Computed values

| Formula | Space group | Case | Method | Remark | Result |
|---|---|---|---|---|---|
| Al3 As4 Ga1 | P-43m | - | r²SCAN | - | lattice parameter a 5.675 Å; crystallographic density Dx 4.091 g/cc; mean nearest-neighbour distance 2.457 Å |
| Cd2 Hg2 S5 Zn1 | R3m | under biaxial strain of +1.5% in the (0001) plane, other dimensions fixed | HSE06 | without LO-TO splitting | highest optical phonon frequency at Γ 312 1/cm |
| Ge1 Rb2 Se4 Zn1 | I-42m | - | HSE06 | - | calculated band gap 2.72 eV |
| Ge1 O6 Sn2 Sr1 | Imm2 | - | SevenNet-0+D3(BJ) (machine-learned potential) | - | volume per atom 13.8 Å3/atom |
| HfMoN2 | P-6m2 | - | r²SCAN | - | density of states within about 0.4 eV of the Fermi energy 0.418 states/eV per atom; highest Γ-point phonon frequency of the simulation cell 611.1 1/cm |
| Cd1 Hg4 Se2 Te3 | Imm2 | under biaxial strain of +1% in the (010) plane, other dimensions fixed | Stillinger-Weber (force field) | - | E_strain 2.000 meV/atom; average in-plane stress (σxx + σyy)/2 (tensile > 0) 1.004 GPa |
| Co1 Fe1 In1 Ti1 | F-43m | - | GGA-PBEsol | - | bulk modulus K 190 GPa |
| open-framework Si (Si24) | - | strained +3.38% in shear between [010] and [001] | LDA | - | E_strain 2.555 meV/atom; shear stress 1.141 GPa |